Simulation summary

r²SCAN gives a Ga atom (bonded to 4 O at 1.81 to 1.86 Å) in amorphous InGaZnO4 (cooled at 270 K/ps) (defect-free, quenched sample 3) (remark: such values missed their lab check; a learned potential made the glass) a ⁷¹Ga quadrupolar coupling constant C_Q of -8.8 MHz and an electric field gradient asymmetry parameter of 0.50.